Computed values

Compound & System & Method & Remark & Thermochemical threshold energy at 0 K [eV] \\
\hline
e + PtH → Pt+ + H- + e (ion-pair production, gas phase) & - & ωB97M-V//ωB97X-D3(BJ) & not checked against measurements & 11.33 \\
gas-phase dissociative ionization e⁻ + MeSO3H → CH3SO2 + OH⁺ + 2 e⁻ & parent molecule: methanesulfonic acid & PBE0-D3(BJ)//ωB97X-D3(BJ) & not checked against measurements & 16.59 \\